{"compound": "Co(CO)₃(NO) on Si-terminated CoSi₂(111) with 2.7 Co atoms per nm² preadsorbed", "system": "slab area 1.12 × 10⁻¹⁴ cm² per cell", "method": "r2SCAN+rVV10//rev-vdW-DF2", "remark": "the same calculation in rev-vdW-DF2 missed its lab check on clean surfaces; an adsorbed state may be short-lived; it may split as it lands", "adsorption energy (negative if bound) [eV]": -1.77}
{"compound": "O2 on Se's site in free-standing monolayer PdSe2 (pentagonal)", "method": "r2SCAN+rVV10", "remark": "not checked against measurements", "formation energy when neutral (from O2 gas and solid Se) [eV]": -0.60}
{"compound": "clean W(110)", "system": "C atom (bonded to 3 H and N; one of 6 alike) of intact adsorbed HfCp(NMe2)3, coverage = 0.88/nm2", "method": "RPBE ΔSCF on r2SCAN+rVV10 geometries", "remark": "not checked against measurements", "core-level C 1s binding-energy shift (relative to C bonded to 3 H and N in gaseous HfCp(NMe2)3, after adding the adsorbate-free surface's work function) [eV]": -0.48}
{"compound": "V_O in the m-HfO₂(010)/Mo(110) stack (two Mo(110) electrodes, O excess of 5.6 nm⁻²)", "system": "in monoclinic HfO₂, 9.8 Å from the outermost electrode layer at interface 1, site with 3 Hf nearest neighbours, areal density 9.4×10¹³ cm⁻²", "method": "LAK", "remark": "one site in one model; another charge is nearly as low", "charge state at the electrode's Fermi level [e]": 0.00, "number of Bader electrons that the electrode gains from the defect": 0.00}
{"compound": "Cu(111) (A1)/Ru(0001) (A3) interphase boundary containing 2.7 O atoms nm⁻²", "system": "stack order bottom → top, 13:12 coincidence-lattice match, strained by at most 1.4%, twist angle 16° between consecutive crystals' close-packed rows", "method": "PBEsol + Landauer transport", "remark": "the same calculation in r2SCAN missed its lab check on sharp joins of pure metals; an idealized interface; a lower structure may exist", "specific resistance [fΩ m²]": 0.957, "mean electron reflection probability (incident from the lower Cu) [%]": 46.9, "mean electron reflection probability (incident from the upper Ru) [%]": 65.7, "Landauer conductance per area [×10¹⁵ S/m²]": 0.5887}
{"compound": "Si(100)-(2×1):H with one H on each dimer atom", "system": "etch step (*Si)2(*SiH)SiH + HBr(g) → (*Si)2(*SiH)SiBr + H2(g) (HBr replacing H), periodic surface cell, 1.18 nm² in area", "method": "RPBE//r2SCAN+rVV10", "remark": "r2SCAN+rVV10 missed its lab check on barriers", "activation barrier (from the adsorbed state) [eV]": 1.30, "transition-state energy (relative to the separated reactants) [eV]": 1.44, "reverse barrier (from the adsorbed products) [eV]": 2.11, "overall barrier (largest rise from any state to a later one, desorption included) [eV]": 1.44}
{"compound": "a-HfO₂ (6.7 OH/nm²) with 1.7 HCl/nm² adsorbed", "system": "periodic surface cell, 1.20 nm² in area", "method": "r2SCAN+rVV10", "remark": "one patch of a glass that a learned potential made", "mean Bader charge (added Cl bonded to 1 Hf) [e]": -0.74, "mean Cl-Hf bond length (added Cl bonded to 1 Hf) [Å]": 2.544}
{"compound": "Y-substituted polar orthorhombic Hf₀.₅Zr₀.₅O₂ with Y on 12.5% of cation sites and 3.12% of the O sites vacant to compensate it", "system": "at zero stress, single quasirandom Hf₁₄Zr₁₄Y₄O₆₂ supercell without domain walls, tensor axes: 1 long axis, 3 along P (P = 0 in fluorite)", "method": "DFT (PBEsol)", "remark": "not checked against measurements", "elastic constant C11 [GPa]": 320, "elastic constant C22 [GPa]": 368, "elastic constant C33 [GPa]": 372, "elastic constant C23 [GPa]": 130, "elastic constant C13 [GPa]": 113, "elastic constant C12 [GPa]": 141}
{"compound": "gaseous CuO2", "system": "name: copper dioxide", "method": "ωB97M-V//ωB97X-D3(BJ)", "remark": "a ground state's spin is unsure", "O 2p share of the orbital emptied by vertical ionization [%]": 96, "root-mean-square radius of the orbital emptied by vertical ionization [Å]": 1.9}
{"compound": "layered hexagonal ZnO doped with 50 cat% Mg, held flat", "system": "-1% biaxial strain relative to the wurtzite phase's (0001) plane, one Zn₂₄Mg₂₄O₄₈ SQS cell", "method": "DFT (PBEsol)", "remark": "not checked against measurements", "energy relative to the wurtzite film [meV per formula unit]": 228.5}
{"compound": "the gas-phase reaction Y(nacnac)3 → Y(nacnac)2 + nacnac", "system": "nacnac: N,N'-dimethyl-2,4-pentanediiminato", "method": "r2SCAN-D4//PBE0-D3(BJ)", "remark": "not checked against measurements; the functionals disagree widely", "bond dissociation enthalpy at 298 K [kJ/mol]": 415.0}
{"compound": "OH-terminated amorphous SiO₂ (4.1 OH nm⁻²)", "system": "reaction Ru(dmbd)(CO)3 → Ru(dmbd)(CO)2* + CO (Ru(dmbd)(CO)3 = tricarbonyl(2,3-dimethylbutadiene)ruthenium) at a full inhibitor layer of butylphosphonic acid (bound by BuPO3H2 + OH* → PC4H10O3* + H2O; 3.4 per nm²), in-plane cell area 1.45 nm², pressure of the gas 10 Pa", "method": "transition-state theory on optB88-vdW//r2SCAN+rVV10", "remark": "not checked against measurements; from a constrained structure, not a true saddle; one patch of a glass that a learned potential made; the slab has a lower form; with estimated vibrations", "log10 of the rate constant of the reaction from the adsorbed state in s⁻¹ (250 °C)": -35.9}
{"compound": "monocation [Mn(NH₂OH)(OH)(H₂O)₄]⁺ in water solution", "system": "octahedral, sextet, ligand bound by 1 amine N, protonated at O on N; ligand, in any protonation state: hydroxylamine", "method": "ωB97M-V/SMD//B3LYP-D4 with no outer waters", "intrinsic atomic orbital charge on Mn [e]": 1.43, "intrinsic atomic orbital charge on the NH2OH ligand [e]": -0.04, "mean intrinsic atomic orbital charge per water ligand [e]": 0.08, "intrinsic atomic orbital charge on the hydroxide ligand [e]": -0.70, "intrinsic atomic orbital charge on the most positive H [e]": 0.431, "spin population on Mn": 4.79}
{"compound": "the reaction Si2H6* → 2 SiH3* on Si-terminated tetragonal MoSi2(112) precovered with 16.9 Si per nm²", "system": "1.24 nm² cell", "method": "rev-vdW-DF2", "remark": "not checked against measurements; the surface itself rearranges; the layer rearranges into a lower form than its reference; the layer has a lower arrangement that the search missed", "reaction energy (each species adsorbed separately) [eV]": -1.45}
{"compound": "Ag", "space_group": "Fm3̄m", "system": "Cl adatom on the (111) surface, fcc-hollow adsorption of Cl midway between close-packed steps (type B, triangular microfacet), 3-fold coordinated by terrace Ag, Cl–Cl spacing 8.6 Å in the step direction, unreconstructed vicinal (332) with 13.2 Å terraces", "method": "DFT (PBEsol)", "remark": "converged only to about 0.04 eV", "change in the work function from the clean surface's [eV]": 0.14}
{"compound": "Si(OH)₂F–OSiH₃ + H₃O⁺(aq) (Si–O acid hydrolysis, SiO₂ cluster model)", "system": "associative pathway, 2 additional explicit waters, etchant concentration 1 mol/L", "method": "r2SCAN-D4/SMD//B3LYP-D4", "remark": "this method missed its lab check; in ωB97M-V/SMD it lies below a neighboring minimum, so is no barrier from that side; the vibrations don't confirm a saddle; probably too high, as the hydronium must stay beside the bond", "Gibbs energy of the second transition state relative to the separated reactants (H transfer, 25 °C) [kJ/mol]": 70.7}
{"compound": "wurtzite GaN with Er on 8.33% of the cation sites", "system": "stress-free, one quasi-random Ga44Er4N48 cell", "method": "HSE06 hybrid DFT", "remark": "not checked against measurements", "lattice constant a [Å]": 3.237, "lattice constant c [Å]": 5.214}
{"compound": "one Nb atom on free-standing pristine monolayer 1H-MoSe2", "method": "r2SCAN+rVV10", "remark": "not checked against measurements; assumes that the spin changes freely; a lower state that displaces an atom of the sheet isn't counted", "barrier to pass through the sheet from its deepest site [eV]": 1.71}
{"compound": "zinc-blende SiC", "system": "Auᵢ defect, +1 charge state, 1 × 10²⁰ defects per cm³, excluding phonon scattering by free carriers", "method": "PBEsol (partly with r2SCAN force constants) + T-matrix and Boltzmann transport", "remark": "the same calculation in r2SCAN missed its lab check on dopants that give free carriers; the defect's scattering is probably a little low; from a small supercell, whose images affect the defect strongly", "lattice thermal conductivity at 300 K (with only the defect's force-constant change, as if it had no mass) [W/(m K)]": 241}
{"compound": "reaction (EtCp)* → cyclo[C(CHCH3)CHCHCHCH]* + H* on Ru/Si-terminated CsCl-type RuSi(110)", "method": "rev-vdW-DF2", "C-H distance in the transition state (breaking bond) [Å]": 1.67, "magnitude of the transition state's imaginary frequency (rigid slab) [cm-1]": 449, "net Bader charge on the adsorbate in the transition state [e]": -0.28, "zero-point correction to the forward barrier [eV]": -0.17}
{"compound": "ScNiSn", "space_group": "Pnma", "system": "r2SCAN-relaxed structure, b < a < c", "method": "DFT (PBEsol)", "product ρλ of resistivity and mean free path (constant mean free path, along a) [×10⁻¹⁶ Ω m²]": 16.7, "product ρλ of resistivity and mean free path (constant mean free path, along b) [×10⁻¹⁶ Ω m²]": 13.1, "product ρλ of resistivity and mean free path (constant mean free path, along c) [×10⁻¹⁶ Ω m²]": 27.0, "product ρλ of resistivity and mean free path (constant mean free path, from the conductivity's mean over directions) [×10⁻¹⁶ Ω m²]": 17.4}
{"compound": "amorphous oxide with a metal composition of In:Ga:Zn = 2:1:3", "system": "O atom (bonded to 1 In and 3 Zn; 3.94 Å from the defect) at interstitial H (charge -1; as a hydroxyl; nearest metals Zn at 2.3 Å, Zn at 2.4 Å, Zn at 2.5 Å, In at 2.5 Å and Zn at 2.7 Å)", "method": "r2SCAN meta-GGA", "remark": "such values missed their lab check; a learned potential made the glass; it may ionize in a larger cell; metals trap two of the electrons, and in HSE06 such forms are almost never as stable as charge +1; includes a lasting rearrangement of the glass", "quadrupole coupling C_Q of ¹⁷O [MHz]": 2.53, "field-gradient asymmetry η": 0.48}
{"compound": "carbon-doped oxide (SiCOH) with one CH3 for every three Si (amorphous Si₃₀C₁₀O₅₅H₃₀ model)", "system": "reaction Si-CH3 + HCl → Si-Cl + CH4 of one molecule with one Si-CH3 bond, one typical bond, r = 1.84 Å, θ(Si–C–X) = 107°/113°/114°, nearest neighbors of attacked Si: 3 O and 1 C, of leaving C: 3 H and 1 Si", "method": "transition-state theory on r2SCAN+rVV10", "remark": "not checked against measurements; the glass is a bond-switching model; no tunnelling or back reaction", "log10 of the prefactor in s⁻¹ (including the zero-point term, 25 °C)": 11.6, "log10 of the rate constant in s⁻¹ (once the molecule is beside the bond, 400 °C)": -3.9, "log10 of the rate per bond in s⁻¹ (in equilibrium with the gas at 1 bar, 400 °C)": -7.4, "log10 of the prefactor in s⁻¹ (including the zero-point term, 400 °C)": 11.7, "log10 of the rate constant in s⁻¹ (once the molecule is beside the bond, 900 °C)": 2.7, "log10 of the rate per bond in s⁻¹ (in equilibrium with the gas at 1 bar, 900 °C)": -1.7}
{"compound": "amorphous InGaZnO₄ quenched at 270 K/ps", "system": "Zn atom (bonded to 5 O; 3.46 Å from the defect) at an O vacancy (charge 0; the missing O was bonded to 2 Ga and 1 Zn; nearest metals Zn at 1.6 Å, Ga at 1.8 Å, Ga at 1.8 Å, Zn at 3.2 Å and In at 3.4 Å)", "method": "r2SCAN meta-GGA", "remark": "such values missed their lab check; a learned potential made the glass", "quadrupole coupling C_Q of ⁶⁷Zn [MHz]": -22.4, "field-gradient asymmetry η": 0.54}
{"compound": "diamond-cubic Ge", "space_group": "Fd-3m", "system": "Mn on Ge's site, in its lowest form at each charge", "method": "HSE06 hybrid DFT", "remark": "it may have changed its form", "change in formation energy at -1% strain under uniaxial stress along [110] in the most favourable orientation (charge -1, Fermi level at the valence band top) [meV]": -115}
{"compound": "C", "space_group": "Fd3̄m", "system": "Cl_C defect, charge 0, spin 3/2, about C2v symmetry, nucleus: Cl with 4 C at 1.72 to 2.05 Å, part of the defect, 2.05 Å from the atom with the most spin", "method": "HSE06 hybrid DFT", "remark": "the ground state is unsure; the isotropic part lacks core polarization; in a test radical the isotropic part was over 25% off the all-electron value", "isotropic ³⁵Cl hyperfine coupling a [MHz]": 368, "axial ³⁵Cl hyperfine coupling b (A∥ = a + 2b) [MHz]": -16.3}
{"compound": "amorphous Si₃N₄ film surface with NH₂ and NH site densities of 4.3 and 4.3 nm⁻², respectively", "system": "reaction Mo(MeCp)(CO)2(NO) → Mo(MeCp)(CO)(NO)* + CO (Mo(MeCp)(CO)2(NO) = dicarbonyl(methylcyclopentadienyl)(nitrosyl)molybdenum) at a full inhibitor layer of acetylacetone (enol) (bound by Hacac + NH2* → C5H7O2* + NH3; 3.4 per nm²), less one molecule per cell,, in-plane cell area 1.16 nm², pressure of the gas 10 Pa", "method": "transition-state theory on optB88-vdW//r2SCAN+rVV10", "remark": "not checked against measurements; an unconfirmed saddle; its edge-sharing tetrahedra may be unusually reactive; one patch of a glass that a learned potential made; the slab has a lower form; with estimated vibrations", "log10 of the net rate per site in s⁻¹, ignoring competing reactions (150 °C)": -18.7, "log10 of the net rate per site in s⁻¹, ignoring competing reactions (250 °C)": -15.4, "log10 of the net rate per site in s⁻¹, ignoring competing reactions (350 °C)": -13.2}
{"compound": "BeO", "space_group": "P6₃mc", "system": "intrinsic I2 fault on the (0001) plane, 2% biaxial tensile strain in the plane", "method": "r2SCAN meta-GGA", "remark": "not checked against measurements", "fault energy [mJ/m²]": 101}
{"compound": "free pair of neutral carbon and krypton atoms", "system": "lowest-energy electronic solution found, vs. two non-interacting atoms", "method": "scalar-relativistic ωB97M-V", "remark": "not checked against measurements", "interaction energy (0.9 Å apart) [eV]": 72.09, "interaction energy (1 Å apart) [eV]": 44.91, "interaction energy (1.1 Å apart) [eV]": 27.95, "interaction energy (1.2 Å apart) [eV]": 17.47, "interaction energy (1.3 Å apart) [eV]": 11.02, "interaction energy (1.4 Å apart) [eV]": 7.034}
{"compound": "the aqueous cleavage of the Ge-Si bond of GeH(GeH3)2-SiH3 (a cluster model of SiGe) by water", "system": "3 further explicit waters, in pure water, an alternative to the lowest path found, direct path with no adduct", "method": "ωB97M-V/SMD//B3LYP-D4", "remark": "this method missed its lab check; ωB97M-V's barriers for Ge and SiGe are far above those from measured etch rates", "Gibbs energy barrier at 25 °C (largest rise from the reactants or any minimum reached first) [kJ/mol]": 202.4}
{"compound": "bixbyite In₂O₃", "system": "Ge_In defect, site 8a, first coordination shell 6 × O, average site–O distance 2.18 Å", "method": "DD-RSH-CAM + a hydrogenic model with r2SCAN's band mass", "remark": "the host's gap may be too wide; this method missed its lab check", "transition level above valence band (+1/0) [eV]": 3.65, "transition level below conduction band (+1/0) [eV]": 0.03}
{"compound": "freestanding (0001)-oriented α-Ga₂O₃ (corundum structure, R3̄c) film 5 cation layers thick", "system": "indices defined for lattice constants 5.0, 5.0, 13.4 Å, nothing adsorbed", "method": "r2SCAN+rVV10", "remark": "not checked against measurements; the k-mesh can miss a band edge", "ionisation energy (mean of both faces) [eV]": 7.09, "electron affinity (mean of both faces) [eV]": 3.58, "calculated band gap (counting any surface states) [eV]": 3.51}